Simulation summary

Calculations on Ag1 As1 Sr4 (space group P2/m, no. 10) with HSE06+D3(BJ) yield a density of states within about 0.2 eV of the Fermi level of 0.406 states/eV per atom, a shear modulus (Hill average) of 7.53 GPa, a Young's modulus (Hill average) of 20.05 GPa, a Poisson's ratio (Hill average) of 0.332, a longitudinal speed of sound in a polycrystal of 2.851 km/s and a transverse speed of sound in a polycrystal of 1.431 km/s.

Calculations on Ag1 As1 Cu2 Te4 (space group I-42m, no. 121) with LDA yield a density of states within about 0.2 eV of the Fermi level of 0.295 states/eV per atom.

With r2SCAN, we obtain for TaPt (space group Pmma) a density of states within about 0.2 eV of the Fermi level of 0.765 states/eV per atom, a mean Fermi velocity of 4.084 10⁵ m/s, a Drude plasma energy (mean over directions) of 5.377 eV and a resistivity times mean free path, ρλ (mean over directions) of 9.462 10⁻¹⁶ Ω m².

Calculations on C2 Ta3 V1 (space group Pm, no. 6) (using the Ta3NbC2 cell parameters) with rev-vdW-DF2 yield a density of states within about 0.2 eV of the Fermi level of 0.350 states/eV per atom.

With HISS+SOC, we obtain for TiPtGa (space group P63/mmc) a density of states within about 0.2 eV of the Fermi level of 0.371 states/eV per atom.

With r2SCAN, we obtain for C5 Ta2 Ti2 W1 (space group P3m1, no. 156) a density of states within about 0.2 eV of the Fermi level of 0.492 states/eV per atom.

Calculations on ordered Sn0.5Ge0.25Si0.25 (space group Fmm2, no. 42) (under biaxial strain of -0.5% in the (100) plane) with r2SCAN+D3(BJ) yield a density of states within about 0.2 eV of the Fermi level of 0.071 states/eV per atom.

With HSE06, we obtain for Ga1 O1 Sc3 (space group Pm-3m, no. 221) (using the Sc3AlO cell parameters) a density of states within about 0.2 eV of the Fermi level of 0.471 states/eV per atom.

With TASK, we obtain for Al4 As3 B1 N2 (space group I-4m2, no. 119) a density of states within about 0.2 eV of the Fermi level of 0.086 states/eV per atom.

Calculations on Cu2 Na2 Se4 Zr1 (space group C2/m, no. 12) (using the Na2Cu2ZrS4 cell parameters) with r2SCAN yield a density of states within about 0.2 eV of the Fermi level of 0.074 states/eV per atom.

With r2SCAN, we obtain for WC-type ZrTe (+0.75% [11-20] uniaxial strain) a density of states within about 0.2 eV of the Fermi level of 0.145 states/eV per atom, an energy relative to the unstrained cell of 0.370 meV/atom and a uniaxial stress, positive in tension of 0.680 GPa.

Calculations on HfSb2 (space group I4/mmm) with LAK yield a density of states within about 0.2 eV of the Fermi level of 0.404 states/eV per atom and a mean Fermi velocity of 8.693 10⁵ m/s.

Calculations on Hf1 Mg1 Zn1 (space group I4mm, no. 107) with PBEsol yield a density of states within about 0.2 eV of the Fermi level of 0.601 states/eV per atom, a mean Fermi velocity of 4.538 10⁵ m/s, a shear modulus (Hill average) of 44.70 GPa, a Young's modulus (Hill average) of 112.5 GPa, an elastic constant C11 of 116.5 GPa and an elastic constant C12 of 64.32 GPa.

With r2SCAN, we obtain for Ir3 Mg1 Ti2 (space group P4/mmm, no. 123) a density of states within about 0.2 eV of the Fermi level of 0.521 states/eV per atom, a Drude plasma energy (mean over directions) of 4.769 eV, a Drude plasma energy (in the basal plane) of 3.600 eV, a Drude plasma energy (along c) of 6.505 eV, a resistivity times mean free path, ρλ (mean over directions) of 12.35 10⁻¹⁶ Ω m² and a resistivity times mean free path, ρλ (in the basal plane) of 24.52 10⁻¹⁶ Ω m².

With r2SCAN+rVV10, we obtain for Cu1 Ge2 La1 Ni1 (space group I-4m2, no. 119) a density of states within about 0.2 eV of the Fermi level of 0.429 states/eV per atom.

With SG4, we obtain for In2 Pb1 (space group C2/m, no. 12) a density of states within about 0.2 eV of the Fermi level of 0.442 states/eV per atom.

With r2SCAN+SOC, we obtain for Ba1 Cu2 Si1 (space group P63/mmc, no. 194) a density of states within about 0.2 eV of the Fermi level of 0.382 states/eV per atom.

Calculations on Zr2ZnN (space group P63/mmc) with SG4 yield a density of states within about 0.2 eV of the Fermi level of 0.464 states/eV per atom.

Calculations on Cd1 Co2 P2 (space group I4/mmm, no. 139) with vdW-DF3-opt1 yield a density of states within about 0.2 eV of the Fermi level of 0.634 states/eV per atom.

With r2SCAN+SOC, we obtain for ordered Mg0.5Zn1.5Pd (space group P6/mmm, no. 191) a density of states within about 0.2 eV of the Fermi level of 0.304 states/eV per atom.

Calculations on La2AgGa3 (space group P3m1) (at 1.5 GPa) with OFR2 yield a density of states within about 0.2 eV of the Fermi level of 0.253 states/eV per atom.

Calculations on Al1 Au1 Nb1 (space group I4mm, no. 107) with HSE06 yield a density of states within about 0.2 eV of the Fermi level of 0.436 states/eV per atom and a mean Fermi velocity of 4.736 10⁵ m/s.

With LAK, we obtain for Ti3Mo3Ge2Si (space group P-62m) a density of states within about 0.2 eV of the Fermi level of 0.760 states/eV per atom.

Calculations on Ge3 Pt2 Zr1 (space group Pm, no. 6) with r2SCAN+SOC yield a density of states within about 0.2 eV of the Fermi level of 0.518 states/eV per atom.